GeSi<sub>5</sub>N<sub>8</sub> (F-43m) (-1.6% uniaxial strain along [111]) was studied in GFN1-xTB (tight binding), where its cell volume per atom equals 9.1 Å3/atom.
Ba<sub>2</sub>STe (R-3m) was studied in GGA-PBEsol (remark: without LO-TO splitting), where its highest phonon wavenumber at q = 0 (without LO–TO splitting) equals 169 cm-1.
Within r²SCAN, Al<sub>3</sub>B<sub>2</sub>N<sub>5</sub> (R3m) is found to have an enthalpy of formation of -1.15 eV per atom.
Experiment gives HfO2 (phase not stated) a smallest direct gap of 5.9 eV. anatase HfO<sub>2</sub> (I4<sub>1</sub>/amd) was studied in PBE0, where its calculated smallest direct gap equals 7.123 eV.